Calculated properties

Task: estimate the optB86b-vdW+SOC result for cubic Ni₄N [Pm3̄m] ((001) biaxial strain, ε = -1.6%).
Answer: electronic DOS in a window of about ±0.2 eV centered on the Fermi energy 1.575 states/eV per atom, largest on-site spin moment 0.599 Bohr magnetons and largest single-atom μ_orb (magnitude) 0.087 Bohr magnetons

Task: estimate the PBEsol result for Heusler TiRu2Sn [Fm-3m].
Answer: electronic DOS in a window of about ±0.2 eV centered on the Fermi energy 0.136 states/eV per atom